Calculated properties

compound & system & functional & remark & O K-edge NEXAFS onset shift referenced to the same atom without the defect [eV] & O K-edge absorption centroid shift relative to the same atom without the defect [eV] \\
\hline
low-density amorphous InGaZnO₄ (4.75 g/cm³) & O atom (neighbours Ga at 1.83 Å (which has 4 O), Zn at 1.90 Å (3 O), In at 2.10 Å (5 O); 2.88 Å from the defect) at an O vacancy (charge +2; the missing O was bonded to 2 Ga and 1 Zn; nearest metals Ga at 2.5 Å, Ga at 2.9 Å, Zn at 3.0 Å, Ga at 3.6 Å and In at 3.8 Å) & r²SCAN with a full core hole & such values missed their lab check; a learned potential made the glass & 0.50 & -0.01 \\